Calculated properties

LiAl4Sb4I [Pmn21, no. 31] / r2SCAN+rVV10 / E_form: -0.40 eV atom⁻¹
LaC9 [P6/mmm, no. 191] / r2SCAN+rVV10 / E_form: -0.08 eV atom⁻¹
TiAl7 [Fm-3m, no. 225] / r2SCAN / E_form: -0.15 eV atom⁻¹
Y3Ir3Si [C2/m, no. 12] / r2SCAN / E_form: -0.95 eV atom⁻¹